With r2SCANh, we obtain for Ba23AgW7TcO48 [R3] a theoretical smallest valence-to-conduction band separation at the same k-point of 2.21 eV, a theoretical band gap with SOC of 2.15 eV, a density ρ of 6.88 g/cm^3 and a formation energy ΔE_cp relative to the most competing phases of 22 meV/atom.
Calculations on Yb2ScTaO6 [R3] with DFT-r2SCAN yield a density ρ of 8.53 g/cm^3, a formation energy ΔE_cp relative to the most competing phases of 72 meV/atom and an E_coh of 6.73 eV per atom.
Calculations on the (110) surface of LaZnSbO [P4/nmm] with DFT-r2SCAN (remark: on (110), next to La and O) yield a final-state energy for H2 dissociation onto adjacent sites (r2SCAN) of 0.74 eV.
With r2SCANh, we obtain for Ca11ZrC24 [C2/m] a theoretical band gap with SOC of 1.16 eV and a formation energy ΔE_cp relative to the most competing phases of 124 meV/atom.
Calculations on Li2CuN [P-3m1] with DFT-r2SCAN yield a density ρ of 3.56 g/cm^3, a formation energy ΔE_cp relative to the most competing phases of 26 meV/atom and an E_coh of 3.30 eV per atom.
Calculations on GaSi7Te2 [Cmc21] with r2SCAN+D4 yield a magnetic moment of 0.00 μ_B/atom.
With DFT-r2SCAN, we obtain for PdSnF6 [R-3] a magnetic moment of 0.00 μ_B/atom.
With DFT-r2SCAN, we obtain for Vac(O)[0] in NaCu5V2O12 [Pn-3] (at the O-rich extreme) a defect formation energy of 0.68 eV.
Calculations on ordered CuIn0.5Al0.5Se2 [I-4] with DFT-HSE06 yield a ΔH_f of -0.70 eV per atom.
Calculations on the (010) surface plane of aluminum oxide bromide [Pca21] with r2SCAN+rVV10 yield a VBM depth below vacuum of 7.18 eV.
With DFT-HSE06, we obtain for AgBeAlTe3 [Cc] (carriers: holes) a hole mass m_h along the lowest-mass direction with the HSE06 hybrid functional of 0.26 mₑ, a HSE06 hole effective mass along the heaviest direction of 1.01 mₑ, an assured hole DOS mass m_dh calculated with the HSE06 hybrid functional of 0.52 mₑ, a HSE06 hole complexity factor of 1.1, an assured HSE06 complexity factor for holes of 1.1 and a minimum vertical separation between the two highest valence bands near the VBM (HSE06) of 0.08 eV.
With DFT-r2SCAN, we obtain for BiNbO4 [P2/c] a density ρ of 7.66 g/cm^3, a formation energy ΔE_cp relative to the most competing phases of 15 meV/atom and an E_coh of 5.61 eV per atom. In experiments on BiNbO4 (phase not stated), the density is 7.297 g/cm³ (from XRD lattice parameters).